| Formula | Symmetry | System | Method | Remark | Result |
|---|---|---|---|---|---|
| bond-breaking step MoOCl3* → MoCl3* + O* on boron-precovered molybdenum (110), 23.2 B nm⁻² | - | supercell area of 1.12 nm² | RPBE//rev-vdW-DF2 | the barrier may be too high, as the path starts above the reactants' lowest state | energy barrier for the surface reaction from the adsorbed initial state 0.88 eV; E_TS − E(gas-phase reactant) -0.71 eV; transition-state energy relative to that on the clean surface, both referenced to the gas phase 2.01 eV |
| Si | - | nearest-neighbor Co(i)–Zn(Si) pair, charge -1, spin 1, about C3v symmetry, nucleus: Zn with 4 Si at 2.30 to 2.43 Å and 1 Co at 2.40 Å, part of the defect, 2.4 Å from the atom with the most spin | PBEsol on HSE06 geometries | the isotropic part lacks core polarization | ⁶⁷Zn Fermi contact parameter a -4.90 MHz; Zn-67 anisotropic HFCC A_dip (A∥ = A_iso + 2A_dip) -2.63 MHz |
| cubic Sc2O3 | Ia-3 | Si(O) center, atoms exchanged with reservoirs of the pure elements | DFT-HSE06 | not checked against measurements | ΔH_f (E_F = E_VBM + E_g/2) 6.09 eV; q minimizing the formation energy E_f(q) at E_F = E_g/2 above the VBM 4 e; formation energy in the +4 charge state with the Fermi level at the valence band maximum -5.34 eV; formation energy in the +3 charge state with the Fermi level at the valence band maximum -1.59 eV; formation energy in the 0 charge state with the Fermi level at the valence band maximum 9.96 eV; formation energy in the -1 charge state with the Fermi level at the valence band maximum 14.84 eV |
| ferroelectric orthorhombic HfO2 | - | Co(i) migration, path: the lowest for long-range travel along one line, charge 0 | DFT-PBEsol | the supercell may bias an open shell's anisotropy; not checked against measurements | ΔP_min, lowest principal value of the transition-state elastic dipole tensor less the orientational average of the ground-state one (P > 0 for expansion) 0.4 eV; middle eigenvalue of ΔP = P_saddle − ⟨P_ground state⟩, with ⟨ ⟩ the average over orientations (positive for lattice expansion) 4.2 eV; largest eigenvalue of ΔP_ij = P_ij(saddle) − ⟨P_ij(ground state)⟩ averaged over orientations (positive for lattice expansion) 13.4 eV |
| Si_Sn defect in a free-standing SnO monolayer | - | - | dielectric-dependent range-separated hybrid r2SCAN | an unsure charge correction; such values missed their lab check | (+1/+2) defect level above the top of the valence band 2.45 eV; (+1/+2) defect level below the bottom of the conduction band 3.17 eV; ε(+2/+1) vs. vacuum -4.61 eV |
| monoclinic ZrO2 | - | nearest-neighbor Sc(Zr)–Ga(Zr) pair, charge -1, spin 1/2, about C1 symmetry, nucleus: O with 1 Ga at 1.92 Å and 2 Zr at 2.03 to 2.15 Å, 2.73 Å from the atom with the most spin | DFT-HSE06 | this charge is never the stable one | ¹⁷O HFC principal value A_ii (lowest in magnitude) -0.03 MHz; principal component of A(¹⁷O) with the second-largest magnitude -0.23 MHz; principal component of A(¹⁷O) with the largest absolute value -10.6 MHz; core-polarization contribution to the ¹⁷O isotropic hyperfine coupling constant 2.56 MHz |
| the aqueous conversion of [Hf(H2P2O7)(OH)2(H2O)4] (pentagonal bipyramidal, singlet, ligand bound by 1 phosphoryl O, protonated at phosphoryl O ×2) to [Hf(H2P2O7)(OH)2(H2O)3] (pentagonal bipyramidal, singlet, ligand bound by 2 phosphoryl O, protonated at phosphoryl O ×2) | - | balanced by liquid water; ligand, in any protonation state: pyrophosphate | ωB97M-V/SMD//B3LYP-D4 with 12 explicit outer waters and a learned potential's vibrations | not checked against measurements; unsure by about 10 kJ/mol | Gibbs energy change under standard-state conditions at 25 °C 34.0 kJ/mol |
| amorphous indium gallium zinc oxide with an atomic ratio of In:Ga:Zn = 1:2:1 | - | O atom (bonded to 3 In and 1 Ga; to 2 In and 1 Ga without the defect; 3.45 Å from the defect) at an O vacancy (charge +2; the missing O was bonded to 2 In, 1 Ga and 1 Zn; nearest metals In at 2.3 Å, In at 2.5 Å, Ga at 2.5 Å, Zn at 2.5 Å and In at 3.3 Å) | LAK on r2SCAN geometries | such values missed their lab check; a learned potential made the glass | ¹⁷O QCC (C_Q) 2.62 MHz |
| first intermediate in the aqueous cleavage of the Si-O bond of Si(CH3)2F-OSiH3 (a cluster model of a low-k organosilicate) by water | - | 3 further explicit waters, in pure water, associative path; at this point: adduct | ωB97M-V/SMD//B3LYP-D4 | - | Wiberg bond index (WBI) for the Si-O bond to the departing group 0.51; intrinsic atomic orbital (IAO) charge on the Si center 1.72 e; leaving-oxygen IAO charge -1.02 e |
| (0001) face of beta-Si3N4 with surface densities of 6.0 nm⁻² F and 6.0 nm⁻² NH | - | Zr atom (in C6H18N3Zr; bonded to 3 N, and to F of the surface) of reacted Zr(NMe2)4 (split into C6H18FN3Zr (with F from the slab, with no bond to the surface) and C2H6N (on Si)), coverage = 0.67/nm2 | r2SCAN on r2SCAN+rVV10 geometries | other products may be lower | initial-state Bader charge of Zr (no core hole) 2.39 e; QTAIM charge of Zr in the presence of the core hole, including the hole's charge 2.33 e; core-hole-induced increase in the adsorbate's Bader electron count (overestimates CT) 0.15 |
| Zn(CH3CH)(C2H5) + HCl abstraction channel of the gas-phase Cl + Zn(C2H5)2 reaction | - | - | ωB97M-V//ωB97X-D3(BJ) | - | heat of reaction ΔH at 298 K -35.0 kJ/mol; ΔG_rxn (100 °C, 1 bar) -49.4 kJ/mol; ΔG_rxn (200 °C, 1 bar) -53.3 kJ/mol; ΔG_rxn (300 °C, 1 bar) -57.2 kJ/mol; ΔG_rxn (400 °C, 1 bar) -61.1 kJ/mol |
| additional Ni atom in organosilicate glass (SiCOH) with a 25% fraction of CH2 bridging groups | - | q = +1, midgap Fermi level, mean over the most stable site in each supercell | DD-PBE0 on r2SCAN geometries | not checked against measurements; the glass is a bond-switching model | solution energy referenced to the isolated Ni atom -1.42 eV |
| HCl adsorbed on (112)-oriented, Si-terminated tetragonal WSi2 after prior adsorption of 7.2 O atoms/nm² | - | supercell area of 1.24 nm² | rev-vdW-DF2 | the surface itself rearranges; the layer rearranges into a lower form than its reference; the layer has a lower arrangement that the search missed; the search may have missed a lower arrangement of the layer; may include a further rebuilding of the surface | intra-adsorbate Cl–H bond length 1.31 Å |
| amorphous In-Ga-Zn oxide (In:Ga:Zn = 2:3:1) | - | O atom (bonded to 2 In and 2 Ga; 3.51 Å from the defect) at interstitial H (charge +1; as a hydroxyl; nearest metals Ga at 2.5 Å, Ga at 2.6 Å, Ga at 2.6 Å, Zn at 2.7 Å and In at 2.8 Å) | HSE06 on r2SCAN geometries | such values missed their lab check; a learned potential made the glass | ¹⁷O QCC (C_Q) -2.34 MHz |
| the reaction Rh(acac)(cod)* + O* → Rh(cyclo[CH2CH2CHCHCH2CHCHCH])(acac)* + OH* on Rh(211) precovered with 7.9 O per nm² | - | 1.78 nm² cell, acac: acetylacetonate, cod: 1,5-cyclooctadiene | r2SCAN+rVV10//rev-vdW-DF2 | the same calculation in rev-vdW-DF2 missed its lab check on clean surfaces' barriers; the layer rearranges into a higher form than its reference, and a lower one may exist; the clean surface was searched harder than the layer; the slab's lower magnetic state isn't used; it binds differently on the clean surface; the clean surface's cell may differ in width | transition-state energy relative to that on the clean surface, both referenced to the gas phase 3.30 eV |
| a-InZnO (In:Zn = 2:1) | - | In atom (bonded to 6 O at 2.05 to 2.52 Å), pristine, quenched model 5 | HSE06 on r2SCAN geometries | such values missed their lab check, which had only other elements; a learned potential made the glass | C_Q(¹¹⁵In) -196 MHz |
| zinc-blende InP | F-43m | C on P's site next to C on P's site, charge +2, Cs symmetry, local vibrational mode: the highest of 5, mainly a stretch of C-C | HSE06 at r2SCAN's lattice | - | vibrational wavenumber in the harmonic approximation using a cell with 64 sites and a single k point 1912 cm-1 |
| aqueous cleavage of the Si-O bond of Si-OH at a corner of the cage Si4O6, whose other corners bear H (a cluster model of SiO2) by OH⁻ | - | 3 additional explicit H₂O, etchant at 1 mol L⁻¹, associative reaction path | ωB97M-V/SMD//B3LYP-D4 | this method missed its lab check | Gibbs energy ΔG of the post-reactive complex relative to the reactants at infinite separation (25 °C) -35.6 kJ/mol |
| (2×1)-reconstructed Si0.5Ge0.5(100) surface with each dimer atom terminated by one chlorine atom | - | etch step (*Ge)(*Si)(*SiCl)GeCl + H(g) → (*Ge)(*SiCl)GeHCl + *Si• (H• breaking the Ge-Si back bond, from the Ge side), at a site with one Ge that starts bonded to Cl at 2.16, Si at 2.41, Si at 2.47 and Ge at 2.44 Å, whose 2.41 Å bond breaks, 1.22 nm² cell | RPBE//r2SCAN+rVV10 | not checked against measurements; one random arrangement of the alloy; other bonds change too | ΔE (separated reactants → product) -0.76 eV |
| otherwise clean GaAs(110), strained by +3.0% in its plane | - | reaction H* + H* → H2(g) (recombinative desorption) at two bonded surface atoms (Ga-H and As-H), 1.44 nm² cell | transition-state theory on rev-vdW-DF2//r2SCAN+rVV10 | r2SCAN+rVV10 missed its lab check on barriers; a higher saddle may lie on the way | log k (base 10, s⁻¹), 400 °C 3.8; log k (base 10, s⁻¹), 550 °C 5.5; log k (base 10, s⁻¹), 700 °C 6.7 |
| bare W(110) | - | Si atom (bonded to 2 H and 2 I, and to 4 W of the surface) of intact adsorbed SiH2I2, coverage 0.88 per nm² | r2SCAN ΔSCF on r2SCAN+rVV10 geometries | not checked against measurements; at best metastable, as a reacted form is lower | work-function-corrected Si 2p3/2 BE shift (adsorbate-free surface Φ added) relative to Si coordinated by 2 H and 2 I in gas-phase SiH2I2 -2.78 eV; Si 2p3/2 core-level shift excluding final-state screening (vs. Si coordinated to 2 H and 2 I in SiH2I2 gas, adsorbate-free substrate work function added) 0.46 eV; final-state (screening) part of the Si 2p3/2 shift (relative to Si bonded to 2 H and 2 I in gaseous SiH2I2, after adding the adsorbate-free surface's work function) -3.24 eV |
| ordered Ga0.875Al0.125As | F-43m | Mn(Ga) center, ordered alloy, Wyckoff position 4a, coordinated by 4 As at an average distance of 2.46 Å | DFT-r2SCAN | - | N_unpaired (q = 0) 4; N_unpaired (q = -1) 5; μ_Mn in the PAW sphere at defect charge state q = 0 4.03 μB; μ_Mn in the PAW sphere at defect charge state q = -1 4.21 μB |
| a-In-Sn-O (In:Sn = 1:1) containing an H_i defect | - | average over sites | HSE06 (relaxed in HSE06) | a learned potential made the glass; not checked against measurements; the RPA puts such levels lower in energy; some of its traps are shallow in r2SCAN, and may ionise in a larger cell | (-1/+1) defect level below the bottom of the conduction band -0.89 eV; thermodynamic transition level ε(+1/-1) measured downwards from the CBM, after any downhill hop in each charge state -0.92 eV |
| orthorhombic PbZrO3 | - | K(Zr) center | DFT-r2SCAN | this charge state isn't settled | nearest-neighbour K–O distance, charge state +3 2.52 Å; magnitude of the K displacement from its lattice site for defect charge +3 0.38 Å; nearest-neighbour K–O distance, charge state +1 2.41 Å; magnitude of the K displacement from its lattice site for defect charge +1 0.34 Å; nearest-neighbour K–O distance, charge state -3 2.39 Å; magnitude of the K displacement from its lattice site for defect charge -3 0.31 Å |
| TS(IrCl(CO)3 + CH3OH → IrH(CH3O)Cl(CO)3, gas-phase oxidative addition) | - | singlet-state reaction | ωB97X-D3(BJ) | - | imaginary frequency magnitude 1397 cm-1; overall charge on the first reactant's atoms by Hirshfeld (stockholder) partitioning 0.08 e |
| Mo_i in amorphous Zr2Al2O7 | - | q = +5, midgap Fermi level, mean over the most stable site in each supercell | PBEsol on r2SCAN geometries | not checked against measurements; a learned potential made the glass | dissolution energy relative to bulk Mo 1.59 eV; solution energy referenced to the isolated Mo atom -5.52 eV |
| SiH3SiH2SiH2 adsorbed on Si-terminated tetragonal MoSi2(112) precovered with 5.6 I per nm² | - | 1.24 nm² cell | optB88-vdW//rev-vdW-DF2 | the same calculation in rev-vdW-DF2 missed its lab check on clean surfaces; the surface itself rearranges; the layer rearranges into a higher form than its reference, and a lower one may exist; the search may have missed a lower arrangement of the layer | reaction energy of formation from gaseous SiH4 and gaseous H2 -0.14 eV; E_ads − E_ads(clean surface), positive if weaker 0.91 eV |
| the third intermediate in the aqueous cleavage of the Si-N bond of SiF3-NHSiF3 (a cluster model of silicon nitride) by H3PO4 | - | 3 further explicit waters, etchant at 1 mol/L, associative path; at this point: adduct | B3LYP-D4/C-PCM | - | distance between the central Si and the leaving N 2.002 Å |
| H_O (one H on an O site) in amorphous In-Si-Zn oxide with In:Si:Zn = 3:1:2 | - | - | HSE06 (relaxed in HSE06) | a learned potential made the glass; not checked against measurements | standard deviation over sites of the lowest single-hop barrier, charge +1, from H on metal to a hydroxyl 0.31 eV |
| oxidation of the germanium model compound Ge(OH)F2–GeH3 at its Ge–Ge bond with AcOOH in water | - | 3 addl. explicit H2O, 1 M etchant, alt. path (not lowest found), stepwise oxidation | ωB97M-V/SMD//B3LYP-D4 | this method missed its lab check; probably too high, as this functional overestimates saddles with a long O-O bond; ωB97M-V's barriers for Ge and SiGe are far above those from measured etch rates | Gibbs free energy barrier at 25 °C (largest rise from the reactants or any preceding minimum) 99.7 kJ/mol |
| perovskite CaTiO3 with 2 In for Ti and 1 O vacancy in 8 formula units | - | lowest arrangement found, stress-free, space group P1 | r2SCAN+rVV10 | not checked against measurements | effective coordination number of In 5.4; maximum displacement of indium atoms from their ideal sites 0.10 Å; mean bond distance around Ti 1.938 Å; shortest nearest-neighbour bond length at Ti sites 1.779 Å; effective coordination number of Ti 5.5; maximum displacement of titanium atoms from their ideal sites 0.20 Å |
| amorphous indium gallium zinc oxide with an atomic ratio of In:Ga:Zn = 3:1:1 | - | O atom (bonded to 4 In; 2.32 Å from the defect) at an O vacancy holding one H (charge +1; as H on metal; the missing O was bonded to 4 In; nearest metals In at 2.1 Å, In at 2.3 Å, In at 2.3 Å, In at 2.5 Å and In at 3.1 Å) | DFT-r2SCAN | not checked against measurements; a learned potential made the glass; without the cell's charged background, about 0.2 eV higher per unit of positive charge; with the core hole its sign may differ | initial-state O 1s core-level shift (CLS) from the mean O binding energy in the defect-free film -0.11 eV; initial-state contribution to the O 1s binding energy shift, referenced to the same atom with no defect present -0.07 eV |